[r²SCAN + one-dimensional multiphonon theory with HSE06 coupling] monoclinic HfO2 (P21/c), Te on O's site, on the O site with 3 Hf neighbours at a mean 2.08 Å, net spin 0 μB at charge 0 and 1 μB at charge -1 (remark: from an extrapolated curve; near or past the s-wave limit, so it only shows fast capture; such values missed their lab check badly, and real capture can be far faster): direct multiphonon capture cross-section at 300 K (electron capture at charge 0) = 4.1e-16 cm²